{"formula": "Cr2GeO4F2", "sg": "Pnma, orthorhombic", "case": "keeping the V2GeO4F2 lattice", "xc": "r2SCAN", "magnetic moment per atom [μB per atom]": 0.67}
{"formula": "Ni5Pt4Fe3", "sg": "Pmmm, orthorhombic", "case": "uniaxially strained by +2.4% along [001]", "xc": "PW91", "magnetic moment per atom [μB per atom]": 1.14}